| crystal | symmetry | case | theory | remark | result |
|---|---|---|---|---|---|
| TaRuPb2O6 | P4/mmm | - | AM05 | - | density of states within about 0.2 eV of the Fermi energy 0.367 states/eV per atom; spin polarization ratio near the Fermi energy -22.17 %; highest spin moment of any atom 0.532 Bohr magnetons |
| NbTi2Sb | P4/mmm | on the lattice of Hf2NbSb | MS-B86bl | - | density of states within about 0.2 eV of the Fermi energy 0.920 states/eV per atom; mean Fermi velocity ⟨v_F⟩ 2.838 10⁵ m/s |
| Ir6CrTi | P4/mmm | - | mTASK | - | density of states within about 0.2 eV of the Fermi energy 0.722 states/eV per atom; spin polarization ratio near the Fermi energy 26.87 %; highest spin moment of any atom 2.973 Bohr magnetons |
| LaAg2Cd2 | I4/mmm | on the lattice of LaAg2Sn2 | r2SCAN meta-GGA | - | density of states within about 0.2 eV of the Fermi energy 0.701 states/eV per atom |
| Al4IrNiLu2 | Amm2 | +3% biaxial strain in the (010) plane | DFT (PBEsol) | - | density of states within about 0.2 eV of the Fermi energy 0.516 states/eV per atom; strain energy per atom 13.06 meV/atom; average in-plane normal stress (+ tensile, − compressive) 3.668 GPa |
| Cd3SbBr3 | Pm-3m | - | HSE12s | - | density of states within about 0.2 eV of the Fermi energy 0.075 states/eV per atom |
| Pd6Zn2B | Fm-3m | - | DFT-LDA | - | density of states within about 0.2 eV of the Fermi energy 0.465 states/eV per atom |
| Zn2ZrHf5O2 | Amm2 | - | r2SCAN+SOC | - | density of states within about 0.2 eV of the Fermi energy 0.550 states/eV per atom |
| In4AsSb3 | R3m | - | r2SCAN meta-GGA | - | density of states within about 0.2 eV of the Fermi energy 0.034 states/eV per atom |
| InCu6Pt | P-6m2 | at 10 GPa | DFT (PBEsol) | - | density of states within about 0.2 eV of the Fermi energy 0.330 states/eV per atom |
| CrNb3 | C2/m | - | HSE06 hybrid DFT | - | density of states within about 0.2 eV of the Fermi energy 0.662 states/eV per atom; mean Fermi velocity ⟨v_F⟩ 5.214 10⁵ m/s |
| PdCoSn | P4/nmm | - | SOGGA | - | density of states within about 0.2 eV of the Fermi energy 1.178 states/eV per atom; spin polarization ratio near the Fermi energy -71.48 %; highest spin moment of any atom 0.915 Bohr magnetons |
| Al3InN2As2 | Cmm2 | on the lattice of InGa3N2As2 | vdW-DF2 | - | density of states within about 0.2 eV of the Fermi energy 0.150 states/eV per atom |
| In4RhLa2Si2 | I4/mmm | - | DFT (PBEsol) | - | density of states within about 0.2 eV of the Fermi energy 0.445 states/eV per atom; G_H 44.59 GPa; Young's modulus E in the Hill approximation 112.6 GPa; elastic tensor component C11 132.0 GPa; elastic tensor component C12 47.56 GPa; elastic tensor component C13 48.25 GPa |
| Sn2AlAu4Ag | Pmm2 | - | SG4 | - | density of states within about 0.2 eV of the Fermi energy 0.316 states/eV per atom |
| Co4WHf5 | P4/mmm | - | MS-PBEl | - | density of states within about 0.2 eV of the Fermi energy 0.587 states/eV per atom; spin polarization ratio near the Fermi energy 31.78 %; highest spin moment of any atom 1.361 Bohr magnetons |
| CrV3Zr2 | R-3m | - | OFR2 | - | density of states within about 0.2 eV of the Fermi energy 1.359 states/eV per atom |
| Ni5Pd3 | P4/mmm | - | BEEF-vdW | - | density of states within about 0.2 eV of the Fermi energy 1.606 states/eV per atom; spin polarization ratio near the Fermi energy -78.15 %; highest spin moment of any atom 0.795 Bohr magnetons; spin-orbit-induced magnetic anisotropy energy (positive for an easy axis) 0.013 meV/atom; uniaxial magnetocrystalline anisotropy constant K_u (positive for easy axis) 0.166 MJ/m³; element-resolved orbital moment for the most magnetic element 0.072 Bohr magnetons |
| Hf2Sn2C3O | R-3m | at 15 GPa | vdW-DF-cx | - | density of states within about 0.2 eV of the Fermi energy 0.313 states/eV per atom |
| Sn2InPd3 | P-6m2 | at 4 GPa | DFT (PBEsol) | - | density of states within about 0.2 eV of the Fermi energy 0.472 states/eV per atom |
| Cs3FeSe4 | I4/mmm | - | DFT (PBEsol) | not the ground state | density of states within about 0.2 eV of the Fermi energy 0.749 states/eV per atom; spin polarization ratio near the Fermi energy -31.39 % |
| GaZnAg2Pd4 | P4/mmm | on the lattice of Pd4Ag2ZnHg | r2SCAN+SOC | - | density of states within about 0.2 eV of the Fermi energy 0.284 states/eV per atom |
| AlCoRuTa | Pmmm | - | HSE06 hybrid DFT | - | density of states within about 0.2 eV of the Fermi energy 0.303 states/eV per atom; spin polarization ratio near the Fermi energy 80.36 %; highest spin moment of any atom 1.583 Bohr magnetons |
| Ir3La2GeSi4 | P-4m2 | at 1.5 GPa | r2SCAN meta-GGA | - | density of states within about 0.2 eV of the Fermi energy 0.500 states/eV per atom |
| Pt2GeSi2 | P63/mmc | - | r2SCAN meta-GGA | - | density of states within about 0.2 eV of the Fermi energy 0.293 states/eV per atom |
| Pu | Fddd | +3.6% biaxial strain in the (010) plane, other dimensions held | revTPSS | - | density of states within about 0.2 eV of the Fermi energy 2.319 states/eV per atom; mean Fermi velocity ⟨v_F⟩ 2.312 10⁵ m/s |
| Pt6Ca2Si | C2/m | - | r2SCAN meta-GGA | - | density of states within about 0.2 eV of the Fermi energy 0.322 states/eV per atom |
| Ir3Fe | Pm-3m | - | r2SCAN meta-GGA | not the ground state; doubtful | density of states within about 0.2 eV of the Fermi energy 1.076 states/eV per atom; mean Fermi velocity ⟨v_F⟩ 5.349 10⁵ m/s; G_H 243.5 GPa; Young's modulus E in the Hill approximation 596.0 GPa; elastic tensor component C11 609.1 GPa; elastic tensor component C12 234.9 GPa |
| SnAuAg2 | P3m1 | - | r2SCAN meta-GGA | - | density of states within about 0.2 eV of the Fermi energy 0.302 states/eV per atom |
| Cr2Ta5 | R-3m | - | optB86b-vdW | - | density of states within about 0.2 eV of the Fermi energy 1.080 states/eV per atom |
| FeTi2Si2 | C2/m | -3% biaxial strain in the (001) plane | mBEEF | - | density of states within about 0.2 eV of the Fermi energy 0.462 states/eV per atom; strain energy per atom 31.36 meV/atom; average in-plane normal stress (+ tensile, − compressive) -12.41 GPa |
| Li4PbP2 | Cmmm | - | r2SCAN+D3(BJ) | - | density of states within about 0.2 eV of the Fermi energy 0.366 states/eV per atom |